{"formula": "SnPtS3Se", "sg": "Ima2", "case": "neutral Sn interstitial, 24-atom cell", "xc": "revTPSS", "theoretical E_LUMO − E_HOMO [eV]": 0.000}